DFT-r2SCAN gives AcCuPuO6 (space group C2) a spacing between the uppermost valence band and the next one of like spin of 0.02 eV.
r2SCAN shifted to the HSE06 gap gives KIO2F2 (space group Pca2_1) a RI at 589 nm (along a) of 1.73, an index of refraction along b at a wavelength of 589 nm of 1.69 and a refractive index nc at 589 nm of 1.72. As measured, KIO2F2 (Pca21) has a refractive index of 1.554 (at 1064 nm, least principal value) and a refractive index of 1.597 (at 1064 nm, greatest principal value).
r2SCAN+U shifted to the HSE06 gap predicts that PbNi2F9 (space group C2) has a n at 589 nm along the indicatrix axis 3° from the crystallographic c axis of 1.69, an index of refraction along b at a wavelength of 589 nm of 1.82 and a n (λ = 589 nm, E nearly ⊥ bc) of 2.01.
DFT-r2SCAN gives Cm2H4Te (space group R-3m) a spacing between the uppermost valence band and the next one of like spin of 0.14 eV.
DFT-r2SCAN gives Zr4CuC2 (space group Cmcm) a R(450 nm) of 38 %, a R(550 nm) of 40 %, a R(633 nm) of 43 % and a R(650 nm) of 45 %.
r2SCAN+rVV10 predicts that Ni5IrSe12 (space group C2/m) has a worst-axis ρ0λ of 67.4 ×10⁻¹⁶ Ω m².
DFT-r2SCAN gives EuRh2As2 (space group I4/mmm) a compression modulus of 85 GPa.
DFT-r2SCAN predicts that Sc2CoP (space group P2_1/m) has a real part of the relative permittivity at 633 nm of -0.34 and an imaginary part of the relative permittivity at 633 nm of 24.
DFT-r2SCAN predicts that TiAlSb (space group I4/mmm) has an Al NQCC (absolute value) of 3.91 MHz, a highest nuclear quadrupole resonance frequency of aluminum of 1.17 MHz, an electric field gradient Vzz at Sb of -12.2 ×10²¹ V/m², an asymmetry parameter of the electric field gradient at Sb of 0.00, a Sb NQCC (absolute value) of 160 MHz and a highest nuclear quadrupole resonance frequency of antimony of 48.1 MHz.
DFT-r2SCAN predicts that Nb2PdS5 (space group C2/m) has a 400–700 nm absorption cross section per volume of a sphere in water in the small-particle limit of 8.4 μm²/μm³ and a 700–1350 nm absorption cross section per volume of a sphere in water in the small-particle limit of 5.8 μm²/μm³.
DFT-r2SCAN predicts that Cr2GaC (space group R-3m) has a Ga NQCC (absolute value) of 62.5 MHz, a highest nuclear quadrupole resonance frequency of gallium of 31.3 MHz, an electric field gradient Vzz at C of 0.07 ×10²¹ V/m² and an asymmetry parameter of the electric field gradient at C of 0.00.
DFT-r2SCAN gives Sr2PtZn3 (space group Fmmm) a stiffness matrix element C11 of 52.6 GPa, a stiffness matrix element C12 of 33.2 GPa, a stiffness matrix element C13 of 32.3 GPa, a stiffness matrix element C22 of 87.3 GPa, a stiffness matrix element C23 of 49.0 GPa and a stiffness matrix element C33 of 87.0 GPa.
r2SCAN+rVV10 gives C12H8O4N2 (space group P-1) an energy offset between the first and second valence bands of 0.11 eV.
DFT-r2SCAN predicts that AgGa (space group R-3m) has a real part of the relative permittivity at 633 nm of -27 and an imaginary part of the relative permittivity at 633 nm of 21.
DFT-r2SCAN predicts that LaY3Pd4 (space group Pm) has an electric field gradient Vzz at La of 9.03 ×10²¹ V/m², an asymmetry parameter of the electric field gradient at La of 0.20, a La NQCC (absolute value) of 45.0 MHz and a highest nuclear quadrupole resonance frequency of lanthanum of 9.60 MHz.
r2SCAN+rVV10 predicts that HgIn2Te3Se (space group P1) has an average Bader volume per Hg atom of 28.8 Å3, an average Bader volume per In atom of 23.7 Å3, an average Bader volume per Te atom of 41.2 Å3 and an average Bader volume per Se atom of 34.9 Å3.